monoclinic ZnWO4 ((001) biaxial strain, ε∥ = +1%, ε⊥ = 0) was studied in GGA-PBEsol, where its harmonic mean of the directional hole effective masses equals 2.109 m0.

Within DFT-LDA, Pb2ZnSSe2 (space group Cm) (remark: doubtful) is found to have a harmonic mean of the directional hole effective masses of 0.382 m0.

Within GGA-PBEsol, Ga3P2N (space group Cc) (uniaxially strained by +1% along [100]) is found to have a harmonic mean of the directional hole effective masses of 0.252 m0, a strain energy Es of 0.838 meV atom⁻¹ and a stress along the uniaxial loading direction (positive for tension) of 1.651 GPa.

Pb3STe2 (space group I4/mmm) (biaxially strained by -0.8% in the (001) plane) was studied in GGA-PBE, where its harmonic mean of the directional hole effective masses equals 0.117 m0, its strain energy Es equals 1.540 meV atom⁻¹ and its avg. in-plane stress (+ = tension) equals -0.936 GPa.

CSiO4 (space group I41md) was studied in PBEsol+D3, where its harmonic mean of the directional hole effective masses equals 1.905 m0.

BaSrHfZrO6 (space group Pmmm) (+1% [001] uniaxial strain, lateral dimensions fixed) was studied in r²SCAN (remark: doubtful), where its harmonic mean of the directional hole effective masses equals 1.303 m0.

Within GFN1-xTB (tight binding), WSSe (space group P-3m1) (biaxially strained by -1% in the (0001) plane) is found to have a harmonic mean of the directional hole effective masses of 0.796 m0, a strain energy Es of 2.483 meV atom⁻¹ and an avg. in-plane stress (+ = tension) of -2.261 GPa.

Within GGA-PBEsol, Li2TaNbO6 (space group R-3) (+2% [1-100] uniaxial strain, lateral dimensions fixed) (remark: doubtful) is found to have a harmonic mean of the directional hole effective masses of 1.732 m0.

TiGeSiO6 (space group P2) was studied in AM05 (remark: doubtful), where its harmonic mean of the directional hole effective masses equals 2.574 m0.

Within PBE+D3(BJ), CuPt-ordered InGaP2 (space group R3m) (+1.5% biaxial strain in the (0001) plane) is found to have a harmonic mean of the directional hole effective masses of 0.161 m0, a strain energy Es of 4.765 meV atom⁻¹ and an avg. in-plane stress (+ = tension) of 2.159 GPa.

BaSrZr2O6 (space group Amm2) (-0.5% uniaxial strain along [001]) was studied in GGA-PBEsol (remark: doubtful), where its harmonic mean of the directional hole effective masses equals 1.299 m0.

A free-standing 2D crystal of Sr3SO6 was studied in GGA-PBEsol (remark: doubtful), where its harmonic mean of the directional hole effective masses equals 1.427 m0.

PbZrO3 (space group Amm2) (biaxially strained by +0.8% in the (001) plane) was studied in GGA-PBEsol, where its harmonic mean of the directional hole effective masses equals 0.586 m0, its strain energy Es equals 1.344 meV atom⁻¹ and its avg. in-plane stress (+ = tension) equals 2.059 GPa.

Within DFT-LDA, InGa2N3 (space group I-4m2) is found to have a harmonic mean of the directional hole effective masses of 0.223 m0.

Hg2SO4 (space group P2/c) (-3% biaxial strain in the (001) plane, other dimensions held) was studied in vdW-DF2, where its harmonic mean of the directional hole effective masses equals 0.460 m0, its strain energy Es equals 11.43 meV atom⁻¹ and its avg. in-plane stress (+ = tension) equals -3.539 GPa.

Pb2AlTaO6 (space group P4/mmm) was studied in DFT-LDA, where its harmonic mean of the directional hole effective masses equals 0.443 m0.